r2SCAN predicts that GaNi4Zn3 (Pmma) has an average Bader charge of Ni of -0.26 e, an average Bader charge of Zn of 0.24 e and an average Bader charge of Ga of 0.30 e.
r2SCAN gives zinc-blende BePo (F-43m) an average Bader charge of Be of 1.47 e and an average Bader charge of Po of -1.47 e.